LAK on r²SCAN geometries gives an O atom (bonded to 1 In and 2 Ga; 3.29 Å from the defect) at an O vacancy holding one H (charge +1; as H on metal; the missing O was bonded to 1 In and 2 Ga; nearest metals Ga at 1.7 Å, Ga at 1.8 Å, In at 2.6 Å, Ga at 3.3 Å and In at 3.7 Å) in indium gallium oxide (amorphous, 1 In per 5 Ga) (remark: such values missed their lab check; a learned potential made the glass) a quadrupole coupling C_Q of ¹⁷O of 5.69 MHz.
LAK on r²SCAN geometries predicts that an O atom (bonded to 3 In and 1 Zn at 1.94 to 2.35 Å) (the higher in coupling of 2 such) in amorphous In-Zn oxide (In:Zn = 2:1) (defect-free, quenched sample 3) (remark: such values missed their lab check; a learned potential made the glass) has a quadrupole coupling C_Q of ¹⁷O of 1.79 MHz.
LAK on r²SCAN geometries gives an O atom (bonded to 3 In and 1 Ga; to 2 In and 1 Ga without the defect; 2.97 Å from the defect) at an O vacancy holding two H (charge 0; as two H on metals; the missing O was bonded to 2 In and 1 Ga; nearest metals Ga at 1.8 Å, In at 2.1 Å, In at 2.5 Å, Ga at 3.0 Å and Zn at 3.0 Å) in amorphous oxide with a metal composition of In:Ga:Zn = 2:3:1 (remark: such values missed their lab check; a learned potential made the glass) a quadrupole coupling C_Q of ¹⁷O of -1.88 MHz.
HSE06 on r²SCAN geometries predicts that an O atom (bonded to 2 Ga and 1 Zn; 3.90 Å from the defect) at interstitial H (charge -1; as a hydroxyl; nearest metals Ga at 2.3 Å, Ga at 2.4 Å, Ga at 2.6 Å, Ga at 2.7 Å and Ga at 2.8 Å) in amorphous In-Ga-Zn oxide (In:Ga:Zn = 1:4:1) (remark: such values missed their lab check; a learned potential made the glass; metals trap two of the electrons, and in HSE06 such forms are almost never as stable as charge +1; includes a lasting rearrangement of the glass) has a quadrupole coupling C_Q of ¹⁷O of 5.83 MHz.
DFT-r2SCAN predicts that an O atom (bonded to 4 In; 3.70 Å from the defect) at an O vacancy holding two H (charge +2; as one H on metal and a hydroxyl; the missing O was bonded to 2 In and 1 Ga; nearest metals Ga at 1.9 Å, In at 2.2 Å, In at 2.2 Å, In at 3.4 Å and In at 3.7 Å) in amorphous In-Ga oxide (In:Ga = 2:1) (remark: such values missed their lab check; a learned potential made the glass) has a quadrupole coupling C_Q of ¹⁷O of 2.69 MHz and a field-gradient asymmetry η of 0.68.
LAK on r²SCAN geometries gives an O atom (bonded to 3 In and 1 Ga; 3.84 Å from the defect) at interstitial H (charge -1; as H on metal; nearest metals Ga at 1.7 Å, In at 2.3 Å, Ga at 2.9 Å, Ga at 3.2 Å and In at 3.3 Å) in indium gallium oxide (amorphous, 3 In per 1 Ga) (remark: such values missed their lab check; a learned potential made the glass; usually not the lowest form at this charge) a quadrupole coupling C_Q of ¹⁷O of -1.54 MHz.
LAK on r²SCAN geometries gives an O atom (bonded to 2 In and 2 Zn; 3.76 Å from the defect) at interstitial H (charge +1; as a hydroxyl; nearest metals Zn at 2.3 Å, Zn at 2.5 Å, Zn at 2.5 Å, Zn at 2.5 Å and In at 2.6 Å) in indium zinc oxide (amorphous, 1 In per 3 Zn) (remark: such values missed their lab check; a learned potential made the glass) a quadrupole coupling C_Q of ¹⁷O of -0.79 MHz.
LAK on r²SCAN geometries predicts that an O atom (bonded to 4 Zn; 3.66 Å from the defect) at an O vacancy holding two H (charge +2; as one H on metal and a hydroxyl; the missing O was bonded to 1 Ga and 3 Zn; nearest metals Zn at 1.7 Å, Zn at 2.0 Å, Zn at 2.9 Å, Ga at 3.0 Å and Zn at 3.1 Å) in gallium zinc oxide (amorphous, 1 Ga per 2 Zn) (remark: such values missed their lab check; a learned potential made the glass; includes a lasting rearrangement of the glass; the sign means little, as η is near 1) has a quadrupole coupling C_Q of ¹⁷O of -2.06 MHz.
HSE06 on r²SCAN geometries gives an O atom (bonded to 3 Ga; 3.70 Å from the defect) at interstitial H (charge +1; as a hydroxyl; nearest metals Ga at 2.5 Å, Ga at 2.7 Å, Ga at 2.7 Å, In at 2.7 Å and Ga at 3.3 Å) in indium gallium oxide (amorphous, 1 In per 2 Ga) (remark: such values missed their lab check; a learned potential made the glass) a quadrupole coupling C_Q of ¹⁷O of 5.45 MHz.
DFT-r2SCAN predicts that an O atom (bonded to 2 Ga and 1 Zn; 3.67 Å from the defect) at an O vacancy holding two H (charge +2; as one H on metal and a hydroxyl; the missing O was bonded to 2 Ga and 1 Zn; nearest metals Ga at 1.8 Å, Ga at 1.9 Å, Zn at 3.2 Å, Ga at 3.4 Å and Ga at 3.5 Å) in gallium zinc oxide (amorphous, 2 Ga per 1 Zn) (remark: such values missed their lab check; a learned potential made the glass) has a quadrupole coupling C_Q of ¹⁷O of 5.33 MHz and a field-gradient asymmetry η of 0.44.
LAK on r²SCAN geometries predicts that an O atom (bonded to 2 In and 2 Zn; 2.92 Å from the defect) at an O vacancy holding one H (charge +1; as H on metal; the missing O was bonded to 3 In and 1 Zn; nearest metals Zn at 2.0 Å, In at 2.3 Å, In at 2.4 Å, In at 2.8 Å and In at 2.8 Å) in amorphous In-Ga-Zn oxide (In:Ga:Zn = 5:1:6) (remark: such values missed their lab check; a learned potential made the glass; the sign means little, as η is near 1) has a quadrupole coupling C_Q of ¹⁷O of 2.11 MHz.
HSE06 on r²SCAN geometries gives an O atom (bonded to 1 Ga and 3 Zn; 3.04 Å from the defect) at an O vacancy with one H 2.5 Å away (charge -1; as H on metal; the missing O was bonded to 1 Ga and 2 Zn; the metals nearest to the vacant site are Zn at 1.3 Å, Ga at 1.7 Å, Ga at 2.8 Å, Zn at 2.9 Å and Zn at 3.4 Å) in amorphous oxide with a metal composition of In:Ga:Zn = 1:3:6 (remark: such values missed their lab check; a learned potential made the glass; metals trap two of the electrons, and in HSE06 such forms are almost never as stable as charge +1; the sign means little, as η is near 1) a quadrupole coupling C_Q of ¹⁷O of 3.04 MHz.